| crystal | functional | remark | log10(kf/s⁻¹) at 200 °C | log10(kf/s⁻¹) at 300 °C | log10(kf/s⁻¹) at 400 °C | lg(k_rev/s⁻¹) at 300 °C, site-normalised, unit coverages |
|---|---|---|---|---|---|---|
| formation of adsorbed cyclopentadiene and H* from cyclo[CH2CH2CHCHCH]* on Mo(111) | harmonic transition-state theory on optB88-vdW//rev-vdW-DF2 | the same calculation in rev-vdW-DF2 missed its lab check on barriers | 11.5 | 11.8 | 12.0 | 7.9 |